| Crystal | Space group | System | experiment | Theory | Theoretical band gap Eg [eV] |
|---|---|---|---|---|---|
| tetragonal PbTiO3 | P4mm | +2% uniaxial strain along [100] | - | GLLB-SC | 3.21 |
| CuNiSb | F-43m, no. 216 | - | - | HSE06 | 0.00 |
| orthorhombic SiS2 | Ibam, no. 72 | -3% axial strain in the [100] direction | - | optPBE-vdW | 2.68 |
| BaPdSn | P6_3/mmc, no. 194 | - | - | HSEsol+SOC | 0.00 |
| Ti3Ag | Pm-3n | -3% biaxial strain in the (001) plane | - | WC | 0.00 |
| beta-BeO | - | - | BeO (P63mc): band gap 10.6 eV | WC | 7.16 |
| cubic Sr2Si | Fm-3m | +1.6% biaxial strain in the (001) plane | - | HSE06 | 0.76 |
| InGa2N3 | Imm2, no. 44 | (100)-plane biaxial strain: +2%, cell clamped out of plane | - | DD-PBE0 | 1.16 |